(2×1)-reconstructed Si(100) surface with each dimer capped by one OH and one H and all OH on the same side of the row, band of the bend of SiH bonded to three Si (2 modes per cell) at the reacting site after the step O-H* + O-HfCl3* → (O)2HfCl2* + HCl (earlier: HfCl4 binds at O-H and loses Cl as HCl), cell area 1.2 nm² by DFT (PBEsol) (remark: not checked against measurements; the product may have lower forms) => infrared band strength per cell for out-of-plane polarisation 0.6 km/mol
α-cristobalite SiO$_{2}$(101) slab bearing 4.9 single silanols (≡Si-OH) per square nanometer of surface, band of the antisymmetric deformation of CH3 bonded to N (12 modes per cell) at the reacting site after the step Zr-O-H* + Hf(NMe2)4 → Zr-O-Hf(NMe2)3* + HNMe2 (earlier: ZrCl4 binds at O-H and loses Cl as HCl, then H2O replaces the grafted group's Cl with OH, releasing HCl (three times)), cell area 1.6 nm² by rev-vdW-DF2 (remark: not checked against measurements; the product may have lower forms) => infrared band strength per cell for out-of-plane polarisation 44 km/mol
Mo(110), with half a layer of O in threefold hollows (2×1), band of the in-plane vibration of H bonded to three Mo (mixed with the up-and-down vibration of H bonded to three Mo; the higher in wavenumber of 2 such; one mode per cell) at the reacting site after the step H2S → SH* + H* (H2S dissociates at a bond to H), 1.1 nm² cell by rev-vdW-DF2 (remark: not checked against measurements; the product may have lower forms) => infrared band strength per cell for out-of-plane polarisation 0.6 km/mol
OH-terminated amorphous InGaZnO$_{4}$ (6.9 OH nm⁻²), band of the antisymmetric C-H stretch of CH3 bonded to Al (2 modes per cell) at the reacting site after the step O-H* + O-AlMe2* → (O)2AlMe* + CH4 (earlier: AlMe3 monomer binds at O-H and loses Me as CH4), cell area 1.2 nm² by r²SCAN+rVV10 (remark: not checked against measurements; one small patch, and a learned potential made the glass; noisy force constants; the product may have lower forms) => infrared band strength per cell for out-of-plane polarisation 3.6 km/mol
clean Ir(111), band of the antisymmetric Ge-H stretch of GeH3 bonded to Ir (one mode per cell) at the reacting site after the step GeH4 → GeH3* + H*, cell area 1.0 nm² by rev-vdW-DF2 (remark: not checked against measurements; the product may have lower forms) => infrared band strength per cell for out-of-plane polarisation 0.0 km/mol
Ru(0001) with a (2×2) O adlayer at quarter-monolayer coverage in hcp hollows, band of the antisymmetric C-H stretch of CH3 bonded to Si (6 modes per cell) at the reacting site after the step SiMe3(NMe2) → SiMe3* + NMe2*, cell area 1.0 nm² by DFT (PBEsol) (remark: not checked against measurements; the product may have lower forms) => infrared band strength per cell for out-of-plane polarisation 8.9 km/mol
Si$_{3}$N$_{4}$(0001) (β phase, clean surface), band of the antisymmetric C-H stretch of CH3 bonded to N (the 3rd highest in wavenumber of 3 such; one mode per cell) at the reacting site after the step SiMe3(NMe2) → SiMe3* + NMe2*, cell area 1.5 nm² by r²SCAN+rVV10 (remark: not checked against measurements; the product may have lower forms) => infrared band strength per cell for out-of-plane polarisation 4.8 km/mol
surface-hydroxylated α-Al$_{2}$O$_{3}$(0001) with bridge-bonded OH at an areal density of 15.3 nm⁻², band of the C-H stretch of CH bonded to two C and Ru (5 modes per cell) at the reacting site after the step O-H* + RuCp2 → O-Ru(C5H5)* + CpH, cell area 1.4 nm² by DFT (PBEsol) (remark: not checked against measurements; the product may have lower forms; rough, from few k-points) => I$_{IR}$ per cell (in-plane, x + y) 70 km/mol
hydroxyl-terminated hexagonal La$_{2}$O$_{3}$(0001) with a surface OH density of 10.0 nm⁻², band of the bend of OH bonded to three La (mixed with the antisymmetric La-O stretch of OH bonded to three La; the 5th highest in wavenumber of 6 such; 6 modes per cell), cell area 1.2 nm² by rev-vdW-DF2 (remark: not checked against measurements; one of several forms of this termination) => infrared band strength per cell for out-of-plane polarisation 17 km/mol